Zr(cyclo[C(CH2)CHCHCHCH]) adsorbed on Si-terminated ZrSi2(021) (axes c < a < b) | rev-vdW-DF2 | d(Zr_ads–Si_surf), shortest 2.67 Å | shortest Zr-Zr bond length at the adsorbate/surface interface 3.12 Å | d(C_ads–Si_surf), shortest 1.95 Å | r_max(Zr–C), adsorbate-internal bonds 2.56 Å | longest C-C bond length in the adsorbate 1.50 Å